DFT results

O_i near the a-HfO2/a-InGaZnO4 interface, 1.1 Å into the amorphous InGaZnO4 from interface 1, bonded to 1 Hf + 1 O + 1 Zn at charge +2, bonded to 2 In + 1 Zn at charge -2, Fermi level at the VBM of amorphous InGaZnO4, against O2 molecules
functional: HISS
remark: one site in one model; includes a wider rearrangement of the stack; not checked against measurements
E_f (q = +1): -0.90 eV

CH2OH adsorbed on Mo(321) precovered with 2.4 (Cp) per nm², 1.67 nm² cell
functional: rev-vdW-DF2
remark: this method missed its lab check on clean surfaces; the layer has a lower arrangement that the search missed
formation energy w.r.t. CH4(g) + H2O(g) + H2(g): 0.90 eV

O_i near the a-Al2O3/a-InGa3Zn2O8 interface, 0.2 Å into the amorphous Al2O3 from interface 1, bonded to 1 Ga + 1 O at charge +1, bonded to 2 Ga + 1 Zn at charge -2, Fermi level at the VBM of amorphous InGa3Zn2O8, against O2 molecules
functional: r2SCAN
remark: one site in one model; not checked against measurements
E_f (q = +1): -0.11 eV
E_f (q = 0): 0.62 eV

V_O near the a-La2O3/a-HfO2 interface, 1.5 Å into the amorphous La2O3 from interface 2, at a site bonded to 1 Hf + 2 La, Fermi level at the VBM of amorphous La2O3, against O2 molecules
functional: HSE06
remark: one site in one model; a lower structure may be missing; not checked against measurements
E_f (q = +2): -1.12 eV

In replacing Hf near the interface of an amorphous HfO2 layer on amorphous In3GaZn2O8, 2.1 Å into the amorphous HfO2 from interface 2, at a site bonded to 7 O, Fermi level at the VBM of amorphous In3GaZn2O8, against tetragonal In and hcp Hf
functional: r2SCAN
remark: one site in one model; not checked against measurements
E_f (q = +1): 7.28 eV
E_f (q = 0): 7.79 eV
E_f (q = -1): 7.87 eV

Ru(Me-amd)(CO)2 adsorbed on Ru(10-15) precovered with 23.6 B per nm², 1.69 nm² cell, Me-amd: N,N'-dimethylacetamidinate
functional: RPBE//rev-vdW-DF2
remark: the same calculation in rev-vdW-DF2 missed its lab check on clean surfaces; the search may have missed a lower arrangement of the layer
ΔE_f (vs. Ru(s), CH4(g), NH3(g), H2O(g), H2(g)): 7.32 eV

H interstitial near the Si3N4/GaN(1-100) interface, 1.3 Å into the amorphous Si3N4 from interface 2, bonded to 1 N at charge +1, bonded to 1 Si at charge -1, Fermi level at the VBM of GaN, against H2 molecules
functional: HSE06
remark: one site in one model; not checked against measurements
E_f (q = -1): 4.26 eV

CH2CHCH adsorbed on Ir(100)
functional: optB88-vdW//rev-vdW-DF2
remark: the same calculation in rev-vdW-DF2 missed its lab check
formation energy relative to CH4(g) and H2(g): 1.63 eV

Ni(CH2CHCH2) adsorbed on Ni-terminated δ-Ni2Si(100) (axes b < a < c) precovered with 8.6 SiCl per nm², 1.05 nm² cell
functional: RPBE//rev-vdW-DF2
remark: the same calculation in rev-vdW-DF2 missed its lab check on clean surfaces; the layer rearranges into a lower form than its reference
formation energy referenced to solid Ni and gas-phase CH4 and H2: 4.49 eV

interstitial O near the Si(111)/SiO2 interface, 5.6 Å into the amorphous SiO2 from interface 2, bonded to 2 Si at charge 0, bonded to 2 Si at charge -2, Fermi level at the VBM of Si, against O2 molecules
functional: HSE06
remark: one site in one model; the defect moves or rebonds away from this site; not checked against measurements
E_f (q = 0): 1.46 eV
E_f (q = -1): 1.73 eV

Cl occupying the oxygen site in underdense a-InGaZnO4 (ρ = 5.53 g cm⁻³), at an O site originally bonded to Ga at 1.81 Å, Ga at 1.90 Å, In at 2.14 Å, Fermi level at the conduction band minimum, against ½Cl2 and ½O2
functional: r2SCAN
remark: a learned potential made the glass; not checked against measurements; one site in one model
E_f (q = +1): 1.33 eV

atomic H on Si-terminated IrSi(011) (b < a < c setting) with 8.9 Cl per nm² preadsorbed, 1.57 nm² cell
functional: r²SCAN+rVV10//rev-vdW-DF2
remark: the same calculation in rev-vdW-DF2 missed its lab check on clean surfaces
ΔE_form, H2(g) reference: -0.81 eV
adsorption energy relative to that on the clean surface (positive = destabilized): -0.28 eV

SiH2I adsorbed at Ni/Si-terminated NiSi(111) with 1.3 nm⁻² of pre-adsorbed iPr-amd, 1.54 nm² cell, iPr-amd: N,N'-diisopropylacetamidinate
functional: optB88-vdW//rev-vdW-DF2
remark: the same calculation in rev-vdW-DF2 missed its lab check on clean surfaces
formation energy w.r.t. SiH4(g) + HI(g) + H2(g): -1.72 eV

chlorine incorporated in place of oxygen in an amorphous oxide of In, Ga and Zn in the atomic ratio 10:1:1, at an O site originally bonded to Ga at 1.86 Å, Ga at 1.87 Å, Zn at 1.97 Å, Fermi level at the conduction band minimum, against ½Cl2 and ½O2
functional: r2SCAN
remark: a learned potential made the glass; not checked against measurements; one site in one model
E_f (q = +1): 0.69 eV

Co(CH3CH(CH3)NCHCNCH(CH3)CH3)* on Co/Si-terminated CoSi2(110)
functional: r²SCAN+rVV10//rev-vdW-DF2
remark: the same calculation in rev-vdW-DF2 missed its lab check
ΔE_f [Co(s), CH4(g), NH3(g), H2(g) reference]: 6.22 eV

V_Al near the interfaces of SiO2 on polar-terminated Al0.25Ga0.75N, 0.6 Å into the Al0.25Ga0.75N from interface 1, the metal face, (0001), of Al0.25Ga0.75N against SiO2, at a site bonded to 3 N + 1 O, Fermi level at the VBM of Al0.25Ga0.75N, against fcc Al
functional: r2SCAN
remark: one site in one model; the defect moves or rebonds away from this site; includes a wider rearrangement of the stack; not converged with the cell's size; not checked against measurements
E_f (q = +3): 4.88 eV